Simulation summary

[DD-PBE0 on HSE06 geometries] monoclinic HfO2 in P21/c, Os on Hf's site, charge -1, spin 1/2, about C1 symmetry, nucleus: Hf with 7 O at 2.05 to 2.23 Å, 3.16 Å from the atom with the most spin (remark: hardly checked against measurements for such a metal; the isotropic part lacks core polarization): isotropic component of the ¹⁷⁷Hf hyperfine tensor = 19.0 MHz, ¹⁷⁷Hf dipolar HFC A_dip (A∥ = A_iso + 2A_dip) = 0.44 MHz